DFT results

A Bi-for-Al substitution in Al1 Ga3 P4 (P$\bar{4}$3m, No. 215) (chemically ordered alloy) was studied in DD-RSH-CAM, where its nearest-neighbour Bi–P distance, charge state +2 equals 2.55 Å and its Δr(Bi) from the lattice site, q = +2 equals 0.00 Å.